Compound	Case	Method	Remark	Fraction of the c-axis ionic permittivity due to the soft mode
anatase TiO2 with 4 Mg for Ti and 8 Ta for Ti in 12 formula units	lowest arrangement found, stress-free, space group P-1, the ideal anatase cell's axes a ≤ b	DFT-LDA	the same calculation in r2SCAN+rVV10 missed its lab check	0.39